First-principles data

HSE06 ΔSCF on r2SCAN+rVV10 geometries run on bare α-Al2O3(0001), C atom (bonded to 3 H and C) of intact adsorbed EtOH, coverage 0.73 per nm² finished: C 1s XPS peak position on a binding-energy scale zeroed at the adsorbate-free surface's vacuum level and calibrated with one measured line = 290.53 eV
PBEsol ΔSCF on r2SCAN+rVV10 geometries run on amorphous SiO2 with 4.1 Si-CH3 per nm², surface C atom (bonded to 3 H, and to C of the adsorbate; 1.7 Å below the adsorbate-free surface's top heavy atom) beside reacted butanal (turned into C5H11O (with CH3 from the slab, on Si)), coverage 0.69 per nm² (remark: its lab check passed, but had no case like this; one small patch, and a learned potential made the glass; other products may be lower) finished: C 1s XPS peak position on a binding-energy scale zeroed at the adsorbate-free surface's vacuum level and calibrated with one measured line = 289.16 eV
r2SCAN ΔSCF on r2SCAN+rVV10 geometries run on bare Mo(110), C atom (bonded to 3 C and Ru; C-C 1.41 to 1.50 Å, C-Ru 2.20 Å; one of 2 alike) of intact adsorbed (2,4-dimethylpentadienyl)(ethylcyclopentadienyl)ruthenium, coverage 0.89 per nm² (remark: its lab check passed, but had no case like this; partly dissociated, with a bond stretched by over 18%) finished: C 1s binding energy (referenced to the Fermi level, calibrated to one measured line) = 284.84 eV
PBEsol ΔSCF on r2SCAN+rVV10 geometries run on hydroxylated m-HfO₂(1̄11) slab with 2.3 singly coordinated and 2.3 bridge-bonded OH groups per nm² of surface, C atom (bonded to H and 2 N; C-N 1.33 to 1.34 Å) of intact adsorbed 1,2,4-triazole, coverage 0.76 × 10¹⁴ cm⁻² (remark: its lab check passed, but had no case like this) finished: C 1s XPS peak position on a binding-energy scale zeroed at the adsorbate-free surface's vacuum level and calibrated with one measured line = 291.58 eV
HSE06 ΔSCF on r2SCAN+rVV10 geometries run on clean Si(100)-p(2×2) surface with asymmetric dimers, C atom (in C9H17HfN2; bonded to H, 2 C and Hf; one of 5 alike) of the adsorbed product of the step HfCp(NMe2)3 → Hf(C5H5)(NMe2)2* + NMe2*, coverage 0.85 × 10¹⁴ cm⁻² (remark: its lab check passed, but had no case like this; the product may have lower forms) finished: C 1s XPS peak position on a binding-energy scale zeroed at the adsorbate-free surface's vacuum level and calibrated with one measured line = 290.22 eV
r2SCAN ΔSCF on r2SCAN+rVV10 geometries run on bare Ru(0001) surface, C atom (bonded to H, 2 C and Ru, and to Ru of the surface; one of 2 alike) of intact adsorbed (benzene)(1,3-cyclohexadiene)ruthenium, coverage 0.99 × 10¹⁴ cm⁻² (remark: its lab check passed, but had no case like this; partly dissociated, with a bond stretched by over 18%; at best metastable, as a reacted form is lower) finished: C 1s binding energy (referenced to the Fermi level, calibrated to one measured line) = 284.30 eV
r2SCAN ΔSCF on r2SCAN+rVV10 geometries run on Ir(111), with a quarter layer of O in fcc hollows (2×2), C atom (bonded to 2 H, C and S) of intact adsorbed BuSH, coverage 0.98 per nm² (remark: its lab check passed, but had no case like this) finished: C 1s binding energy (referenced to the Fermi level, calibrated to one measured line) = 284.67 eV
PBEsol ΔSCF on r2SCAN+rVV10 geometries run on bare W(110) surface, C atom (bonded to 2 H, O and C) of intact adsorbed EtOH, coverage 0.88 × 10¹⁴ cm⁻² (remark: its lab check passed, but had no case like this) finished: C 1s binding energy (referenced to the Fermi level, calibrated to one measured line) = 286.69 eV
PBEsol ΔSCF on r2SCAN+rVV10 geometries run on amorphous InGaZnO4 with 6.9 OH per nm², C atom (bonded to 3 H and N; one of 8 alike) of intact adsorbed Ti(NMe2)4, coverage 0.86 per nm² (remark: its lab check passed, but had no case like this; one small patch, and a learned potential made the glass; the surface is metastable, as it has a lower form) finished: C 1s XPS peak position on a binding-energy scale zeroed at the adsorbate-free surface's vacuum level and calibrated with one measured line = 290.39 eV